Simulation summary

compound  space group  system  method  result
triclinic LuMoO₄Cl  P-1, No. 2  under biaxial strain of +2% in the (001) plane  r2SCAN meta-GGA  softest optical mode frequency at q = 0 (negative if unstable) 60.79 1/cm; average high-frequency dielectric constant 3.566; orientationally averaged refractive index in the long-wavelength limit 1.888
trigonal TiMo₂Se₆  P3m1, No. 156  under biaxial strain of -0.5% in the (0001) plane  r²SCAN+D3(BJ)  softest optical mode frequency at q = 0 (negative if unstable) 21.24 1/cm
SrPt2Hg3  P6/mmm  +3.38% shear strain between [0001] and [11-20]  HSE06 hybrid DFT  softest optical mode frequency at q = 0 (negative if unstable) 28.40 1/cm
orthorhombic CdAlNO  Pmc2₁, No. 26  -  r2SCAN meta-GGA  softest optical mode frequency at q = 0 (negative if unstable) 70.36 1/cm; average high-frequency dielectric constant 4.741; orientationally averaged refractive index in the long-wavelength limit 2.177
trigonal Al₂Tl₂SSe₃  P3m1, No. 156  under biaxial strain of -3% in the (0001) plane  DFT-LDA  softest optical mode frequency at q = 0 (negative if unstable) 31.17 1/cm
orthorhombic In₅Sn  Cmmm, No. 65  -  DFT (PBEsol)  softest optical mode frequency at q = 0 (negative if unstable) 21.40 1/cm; λep 1.177; electron mean free path (EMFP) at 300 K 6.071 nm
rhombohedral Cd₄S₃Te  R3m, No. 160  -  PET-OMAD-S (machine-learned potential)  softest optical mode frequency at q = 0 (negative if unstable) 26.43 1/cm
tetragonal BaAg₂Se₂  I4₁/amd, No. 141  -  Hartree-Fock  softest optical mode frequency at q = 0 (negative if unstable) 25.87 1/cm
ZrVO4  Pc  -  PET-OMat-S (machine-learned potential)  softest optical mode frequency at q = 0 (negative if unstable) 133.9 1/cm
monoclinic YCuSnSe₂S  Cc, No. 9  biaxially strained by +2.4% in the (100) plane, cell otherwise fixed  r2SCAN meta-GGA  softest optical mode frequency at q = 0 (negative if unstable) 47.03 1/cm; average high-frequency dielectric constant 8.370; orientationally averaged refractive index in the long-wavelength limit 2.893
Cs2AgCl7  I4/mmm  +2.4% uniaxial strain along [001], other dimensions held  DFT (PBEsol)  softest optical mode frequency at q = 0 (negative if unstable) 33.08 1/cm
tetragonal Ni₂RhAl  P4/mmm, No. 123  same cell size and shape as Pt₂RhAl  DFT (PBEsol)  softest optical mode frequency at q = 0 (negative if unstable) 120.0 1/cm